r²SCAN+rVV10 run on bare Pt(111) surface, H2O adsorbed on a full inhibitor layer of bis(dimethylamino)dimethylsilane (bound by SiMe2(NMe2)2 → SiC6H17N2* + ½ H2; 1.2 per nm²), 1.67 nm² cell finished: shortest distance from the molecule's H to the surface's Pt = 2.60 angstrom, Bader charge of the adsorbate = -0.05 e